Calculated properties

At the DFT-r2SCAN level, oxygen interstitial in a-InGaZnO4 (at a site where it rests at charge 0 as a peroxide ion, with O bonded to Ga at 1.99 Å, Zn at 2.06 Å, In at 2.30 Å, and O bonded to Zn at 1.99 Å, Zn at 2.20 Å) (remark: a learned potential made the glass; not checked against measurements, and a related check on crystals missed; the RPA puts such levels lower in energy; one site in one model) shows a (2−/0) charge transition level below the CBM of 1.12 eV.